r2SCAN meta-GGA predicts that an O atom (bonded to 1 Ga and 2 Zn; 3.60 Å from the defect) at an O vacancy holding one H (charge -1; as H on metal; the missing O was bonded to 3 Ga; nearest metals Ga at 1.7 Å, Ga at 2.0 Å, Ga at 2.2 Å, Ga at 3.0 Å and Zn at 3.3 Å) in amorphous InGaZnO4 quenched at 3 K/ps (remark: such values missed their lab check; a learned potential made the glass; metals trap two of the electrons, and in HSE06 such forms are almost never as stable as charge +1) has a ¹⁷O QCC (C_Q) of 2.61 MHz and a η_Q of 0.69.
rev-vdW-DF2//r2SCAN+rVV10 predicts that the etch step (*N)2(*NH)SiH + HF(g) + H2O(g) → (*N)2SiHF···*NH2 + H2O(g) (HF adding across the Si-N back bond (to *NH), with H2O as the proton's relay) on β-Si3N4(0001) with 6.0 NH2 and 6.0 NH per nm² (1.50 nm² cell) (remark: not checked against measurements) has a combined adsorption energy E_ads of both molecules in the pre-reaction complex (negative if favourable) of -1.33 eV.
PBEsol on HSE06 geometries gives an interstitial H atom paired with a F dopant on an O site in O4SiZr in I41/amd (charge +1, spin 1/2, about C1 symmetry, nucleus: Zr with 7 O at 2.12 to 2.49 Å and 1 F at 2.35 Å, with the most spin) (remark: hardly checked against measurements for such a metal; this charge is never the stable one; the orbital term is left out, and may be large; the isotropic part lacks core polarization) a ⁹¹Zr anisotropic hyperfine coupling constant b (A∥ = a + 2b) of 20.0 MHz.
HSE06 on r2SCAN+rVV10 geometries gives beryllium and zirconium co-doped zinc blende GaN, 4.17 at.% Be and 4.17 at.% Zr on the cation sublattice (stress-free, one quasi-random Ga44Be2Zr2N48 cell) (remark: not checked against measurements) a relative energy (wurtzite phase = 0) of 31.0 meV per formula unit.
DFT (PBEsol) gives wurtzite GaN with 4.17% of the anions replaced by As (stress-free, Ga48N46As2 cell) (remark: not checked against measurements) an ε_⊥(0) relative to c at fixed strain of 10.67 and a static relative permittivity ε_r along c at constant strain of 12.20.
HSE06 on r2SCAN+rVV10 geometries predicts that the tetragonal (P42/nmc) phase of Hf0.5Zr0.5O2 doped with Ba on 6.25% of cation sites, with 3.12% of the O sites vacant for charge compensation (clamped to the polar phase's (111) plane at +2% biaxial strain, in its own lowest orientation, one quasi-random Hf15Zr15Ba2O62 cell) (remark: not checked against measurements; the tetragonal cell is distorted, and is tetragonal only on average) has a calculated energy gap (counting any defect levels) of 5.31 eV.
PBEsol on r2SCAN geometries gives Y on Ta's site in amorphous Ta4N (mean over sites) (remark: not checked against measurements; a learned potential made the glass; only 2 sites gave a value; sites were chosen for an easy hop of the host's atom) a solute–vacancy binding energy for an adjacent Ta vacancy (positive = attraction) of 0.85 eV.
RPBE//rev-vdW-DF2 predicts that CH3NC(CH3)NCH(ads) → CH3NC(CH3)NC(ads) + H(ads) on the Co(0001) surface has an E_TS − E_IS, with the adsorbed reactant as initial state of 1.42 eV.
HSE06-D3(BJ)//r2SCAN+rVV10 gives the reaction (O)2AlEt* + H2O → (O)2Al(OH)* + C2H6 (co-reactant's ligand exchange; following O-H* + AlEt3 → O-AlEt2* + C2H6 and then O-H* + O-AlEt2* → (O)2AlEt* + C2H6; the grafted Al is bonded to two O and one OH of the surface) on hydroxylated α-Al2O3(0001), with 15.3 bridging OH per nm² (1.37 nm² cell) (remark: not checked against measurements) a ΔE_ads before reaction (negative if bound) of -0.63 eV, a net reaction energy including product desorption, from separated reactants to separated products of -1.45 eV, a reaction energy to the adsorbed product state, referenced to the separated reactants, before desorption of -1.74 eV and an energy of desorption of the gaseous product of 0.29 eV.
optB88-vdW//rev-vdW-DF2 predicts that Al(CH3CH(CH2)CH3)2F* → Al(CH3CH(CH2)CH3)2* + F* on the Al-terminated NiAl(100) surface (remark: the same calculation in rev-vdW-DF2 missed its lab check) has an E_TS − E_IS, with the adsorbed reactant as initial state of 0.49 eV and a saddle-point energy with respect to the gaseous reactant of -2.07 eV.
HSE06 hybrid DFT gives an interstitial H atom paired with a Ga dopant on a Sn site in rutile O2Sn (charge +1, spin 1/2, about C1 symmetry, nucleus: H with 1 O at 0.98 Å, part of the defect, 2.45 Å from the atom with the most spin) a ¹H isotropic hyperfine coupling constant of 0.23 MHz, an axial component b of the ¹H hyperfine tensor (with A∥ = a + 2b) of 4.86 MHz and a net unpaired spin inside the atomic Voronoi polyhedron of 0.002 electrons.
DD-r2SCAN gives a Li dopant on a Mg site paired with a Li dopant on a Mg site in B1 MgO (in its lowest form at each charge) (remark: the pair may not be bound; not checked against measurements) a relaxation volume ΔV_rel of the -2 charge state, Fermi energy at the valence band edge of 2.3 Å3, a relaxation volume of the defect with charge -2, electron chemical potential at the CBM of -18.5 Å3, a biaxial strain coefficient of the defect formation energy ((001) plane, tensile positive), lowest value over all orientations, charge state -2, Fermi energy at the valence-band edge of -39 meV/%, a maximum dE_f/dε over defect orientations for biaxial tensile strain in the (001) plane, q = -2, E_F at the VBM of -34 meV/%, a strain derivative of the defect formation energy for uniaxial stress along [110] (tensile strain positive), charge state -2, E_F at the VBM, minimum over defect orientations of -19 meV/% and a max. dE_f/dε over orientations (uniaxial stress ∥ [110], tensile ε > 0, q = -2, E_F = E_VBM) of -16 meV/%.
r2SCAN+rVV10 gives the reaction O(g) → O(surface) on clean ZrN(100) surface after uptake of 19.1 O atoms/nm² (0.84 nm² cell) (remark: not checked against measurements; a rebuilt layer, which a real surface needn't reach; the slab may be too thin) an average reaction energy from zero to this coverage of -6.53 eV.
r2SCAN ΔSCF on r2SCAN+rVV10 geometries gives a surface In atom (bonded to 5 O, and to N of the adsorbate; 1.1 Å below the adsorbate-free surface's top heavy atom) beside the adsorbed product of the step O-Sn(NMe2)3* + H2O → O-Sn(NMe2)2(OH)* + HNMe2 (earlier: Sn(NMe2)4 binds at O-H and loses NMe2 as HNMe2) on hydroxylated bixbyite In2O3(111), with 3.4 bridging OH per nm² (coverage 0.56 per nm²) (remark: its lab check passed, but had no case like this; its calibration, in a metal, may not carry over; the product may have lower forms) a BE(In 3d5/2) relative to E_vac of the surface prior to adsorption (single-line experimental calibration) of 448.34 eV.
HSE06 hybrid DFT gives a Mg dopant on a Ti site in rutile (O2Ti) (net spin 1 μB at charge -1 and 0 μB at charge -2) (remark: one charge is never the lowest (negative U); depends on the cell's size; the host also self-traps holes; such energies were too low in their lab check) a vertical optical ionization energy, hole to the valence band, initial charge state -1 of 1.84 eV.
r2SCAN+rVV10 on rescaled rev-vdW-DF2 geometries predicts that Rh in place of one Si atom in the top plane of the Mo/Si-terminated tetragonal MoSi2(110) surface (remark: the same calculation in rev-vdW-DF2 missed its lab check on pure metals) has a substitution energy of Rh for Si relative to bulk Rh and bulk Si of -0.29 eV and an energy change on moving the impurity to this site from an equivalent site 4.5 Å below the surface of -3.07 eV.
LAK on r2SCAN geometries gives a Ga atom (with a share of the trapped electrons; neighbours O at 1.84, 1.87 and 1.88 Å; nearest metal In at 2.64 Å; 1.71 Å from the defect) at an O vacancy with one H 2.3 Å away (charge -1; as H on metal; the missing O was bonded to 1 In and 2 Ga; the metals nearest to the vacant site are Ga at 1.7 Å, In at 1.7 Å, Ga at 2.2 Å, Zn at 3.2 Å and In at 3.2 Å) in amorphous oxide with a metal composition of In:Ga:Zn = 2:1:1 (remark: such values missed their lab check; a learned potential made the glass; it may ionize in a larger cell; metals trap two of the electrons, and in HSE06 such forms are almost never as stable as charge +1) a ⁷¹Ga QCC (C_Q) of 17.0 MHz and a η_Q of 0.57.
HSE06 hybrid DFT gives an O vacancy paired with an In dopant on a Ga site in beta-Ga2O3 in C2/m (charge +1, spin 1/2, on the Ga site with 4 O at a mean 1.84 Å and the O site with 3 Ga at a mean 1.91 Å, about Cs symmetry, nucleus: O with 2 Ga at 1.82 to 1.92 Å and 1 In at 2.05 Å, 2.05 Å from the atom with the most spin, mean of 2 alike) (remark: this charge is never the stable one) a p-projected spin magnetization within the atom's PAW sphere of 0.051 electrons.
RPBE//r2SCAN+rVV10 predicts that the reaction O-H* + AlCl3 → O-AlCl2* + HCl (first ligand exchange) on hydroxylated ZrO2 (monoclinic) (001), 7.5 bridging OH/nm^2 (1.07 nm² cell) (remark: not checked against measurements) has a ΔE_ads before reaction (negative if bound) of -0.81 eV, a net reaction energy including product desorption, from separated reactants to separated products of -0.96 eV, a reaction energy from separated reactants to separated products, best site found of -1.28 eV, a reaction energy to the adsorbed product state, referenced to the separated reactants, before desorption of -0.89 eV and an energy of desorption of the gaseous product of -0.07 eV.
r2SCAN meta-GGA predicts that a W dopant on a Zn site in cubic SZn (remark: this charge state isn't settled) has a d_min(W–S), q = +1 of 2.32 Å and a W dopant offset from the lattice site at q = +1 of 0.03 Å.
r2SCAN+rVV10 predicts that the reaction AsH3(g) → AsH2* + H* (dissociative adsorption; AsH2 goes to the In atom and H to the As atom) at a threefold atom at the trench's edge and the dimer atom that it bears (bare In and bare As) on clean InAs(001) β2(2×4) (2.96 nm² cell) has a ZPE correction to the activation barrier, relative to the adsorbed state of -0.09 eV, a ZPE correction to the transition state energy, referenced to the separated reactants of -0.05 eV, a ZPE correction to the adsorption energy of the unreacted adsorbed state of 0.05 eV and a ΔZPE of reaction (separated reactants → product) of 0.03 eV.
r2SCAN+rVV10 gives the reaction Nb-O + H2S → Nb-SH + H-O of one molecule with one Nb-O bond in Nb2O5 (amorphous) (at one 3.39 Å bond picked for a low transition state, with the attacked Nb bonded to 5 O, and the leaving O to 2 Nb at angles of 113° and 134° to the bond) (remark: a learned potential made the glass; other bonds change too; counted from a lower form of the glass) a ΔZPE of the pre-reaction complex (vs. free molecule + bare glass) of 0.10 eV.
HSE06 on r2SCAN+rVV10 geometries predicts that antipolar orthorhombic (Pbca) ZrO2 co-doped with 6.25 cat.% Ca and 12.5 cat.% Nb (stress-free, one quasi-random Zr26Nb4Ca2O64 cell) (remark: not checked against measurements) has a highest occupied level relative to that of the polar Pca2_1 phase, aligned at the anions of 0.22 eV and a conduction-band offset relative to the polar Pca21 phase (anion-aligned) of -0.17 eV.
optB88-vdW//rev-vdW-DF2 predicts that Ru(PF3)2 adsorbed on Ru/Si-terminated CsCl-type RuSi(110) precovered with 14.4 Si per nm² (0.97 nm² cell) (remark: the same calculation in rev-vdW-DF2 missed its lab check on clean surfaces; the surface itself rearranges; the layer rearranges into a higher form than its reference, and a lower one may exist) has a formation energy taking Ru(s), HF(g), PH3(g) and H2(g) as the reference states of -6.10 eV and an adsorption energy relative to that on the clean surface (positive = destabilized) of -1.26 eV.